formula	space group	case	theory	remark	result
gas-phase negative ion formation via e⁻ + BCl(OH) → B(OH) + Cl⁻	-	-	CCSD(T)//ωB97X-D3(BJ)	not checked against measurements	thermochemical threshold energy at 0 K -0.52 eV
the reaction CCHCHCO* → CHCHC* + CO* on Ru(0001)	-	-	harmonic transition-state theory on RPBE//rev-vdW-DF2	the saddle is mainly another motion than the bond's breaking	log10 of the forward rate constant in s⁻¹ (200 °C) 7.1; log10 of the forward rate constant in s⁻¹ (300 °C) 8.2; log10 of the forward rate constant in s⁻¹ (400 °C) 9.0; log10 of the backward rate constant in s⁻¹ (300 °C, per site at unit coverages) 1.6
reaction Rh(cod)(Cp)* + O* → Rh(cyclo[CCHCHCHCH])(cod)* + OH* on Rh(111)	-	cod: 1,5-cyclooctadiene	r2SCAN+rVV10//rev-vdW-DF2	the same calculation in rev-vdW-DF2 missed its lab check; the slab's lower magnetic state isn't used	activation barrier from the separately adsorbed reactants 1.23 eV
W at the Ir/TiN coincidence phase boundary with (111) planes facing each other and Ti-terminated TiN	-	most stable site, one solute atom per 1.02 nm², matched at 16:13 surface cells, rotated by 13.9°, TiN strained by 0.8% and 0.8%	DFT (r2SCAN)	an idealized interface, with no sites tried inside the TiN	shortest W-Ir distance from the solute 2.68 Å; Bader charge of the W solute 1.34 e; Hirshfeld magnetic moment of the W solute 0.00 μB; Voronoi volume of the W solute 14.1 Å³
single rhodium atom adsorbed on the Rh/Si-terminated (100) facet of RhSi in the B20 structure	-	ideal cut, lowest-energy termination	DFT (r2SCAN)	not checked against measurements; a lower path may exist	Vineyard attempt frequency (along the faster of two perpendicular surface axes) 120 THz; magnitude of the saddle's imaginary frequency (along the faster of two perpendicular surface axes) 3.3 THz
the gas-phase ion-pair formation e⁻ + Htfac → CF3C(OH)CHC(O)CH2⁺ (rearranged) + H⁻ + e⁻	-	parent molecule: trifluoroacetylacetone (enol)	PBE0-D3(BJ)//ωB97X-D3(BJ)	not checked against measurements	thermochemical threshold energy at 0 K 11.57 eV
a-In–Ga–Zn–O with cation ratio In:Ga:Zn = 3:2:1	-	11 O atoms (those within 4 Å of the defect) at an O vacancy (charge 0; the missing O was bonded to 3 In and 1 Ga; nearest metals Ga at 1.4 Å, In at 1.8 Å, In at 2.3 Å, In at 2.9 Å and Ga at 3.7 Å)	DFT (r2SCAN)	not checked against measurements; a learned potential made the glass; the structure isn't a minimum in HSE06	mean initial-state O 1s binding-energy shift (relative to the same atoms without the defect) -0.08 eV
wurtzite gallium(III) nitride	-	substitutional Mn impurity at the Ga site, net spin 3 μB at charge +1 and 4 μB at charge 0	DD-r2SCAN	such values missed their lab check	emission width at 0 K (electron capture at charge +1) 0.51 eV
reaction of [Pb(H$_2$O)$_6$]²⁺ with C$_4$H$_4$O$_6$²⁻ in water to give [Pb(C$_4$H$_4$O$_6$)(H$_2$O)] and 5 H$_2$O	-	ligand, in any protonation state: L-tartrate	r2SCAN-D4/SMD//B3LYP-D4 with no outer waters	the same calculation in ωB97M-V/SMD missed its lab check; the method's mean absolute error on like measurements is 8.8 log units	log10 of the binding constant at 25 °C 10.7
gaseous Zr(NH2)(NMe2)⁻	-	doublet, anion of: amido(dimethylamido)zirconium	ωB97X-D3(BJ)	-	Hirshfeld charge on the Zr atom -0.27 e; Hirshfeld charge on the amido ligand -0.33 e; Hirshfeld charge on the dimethylamido ligand -0.40 e; Hirshfeld spin population on the Zr atom 0.98; Hirshfeld spin population on the amido ligand 0.00; Hirshfeld spin population on the dimethylamido ligand 0.01
a-InGaZnO_x (In:Ga:Zn = 5:1:3)	-	-	TASK	a learned potential made the glass; not checked against measurements	mean electron effective mass 0.258 m_e
an O vacancy in amorphous In-Zn oxide (In:Zn = 1:3)	-	153-atom sample no. 2, Fermi level at the conduction band minimum, against ½O2	HSE06 (relaxed in HSE06)	a learned potential made the glass; not checked against measurements	formation energy at the most stable site (charge +2) 1.64 eV; formation energy at the most stable site (charge 0) 2.67 eV
gas-phase reaction TiFCl3 → TiFCl2 + Cl	-	-	a collision-limit estimate on PBE0-D3(BJ)	not checked against measurements	log10 of an upper bound on the high-pressure rate constant in s⁻¹ (200 °C) -23.8; log10 of an upper bound on the high-pressure rate constant in s⁻¹ (300 °C) -16.6; log10 of an upper bound on the high-pressure rate constant in s⁻¹ (400 °C) -11.6
2H-WS2	P63/mmc	C on S's site next to a vacancy of W, 2H polytype, at the measured lattice, charge 0, atom: S with 1 C at 1.80 Å and 2 W at 2.44 to 2.49 Å, 1.6 Å from the defect	r2SCAN ΔSCF	such values missed their lab check, which had only other elements	core-level S 2p binding-energy shift (relative to the perfect crystal) 1.05 eV; initial-state part of the S 2p shift (relative to the perfect crystal) 0.99 eV; final-state (screening) part of the S 2p shift (relative to the perfect crystal) 0.06 eV
a-InGaZnO$_4$ cooled at a rate of 3 × 10¹² K/s	-	O atom (of a hydroxyl; neighbours In at 2.18 Å (which has 5 O), In at 2.26 Å (4 O); H at 0.975 Å; 0.98 Å from the defect) at interstitial H (charge -1; as a hydroxyl; nearest metals Ga at 2.4 Å, In at 2.5 Å, Zn at 2.6 Å, In at 2.6 Å and Ga at 3.5 Å)	LAK ΔSCF on r2SCAN geometries	a learned potential made the glass; metals trap two of the electrons, and in HSE06 such forms are almost never as stable as charge +1; includes a lasting rearrangement of the glass; without the cell's charged background, about 0.2 eV higher per unit of positive charge	core-level O 1s binding-energy shift (relative to its element's mean in the defect-free film) 0.53 eV
Ni(tmeda)Cl adsorbed on Al/Ni-terminated NiAl(110)	-	tmeda: tetramethylethylenediamine	RPBE//rev-vdW-DF2	the same calculation in rev-vdW-DF2 missed its lab check; some starts fell apart, so it may be short-lived	formation energy (against Ni(s), CH4(g), NH3(g), HCl(g) and H2(g)) 6.77 eV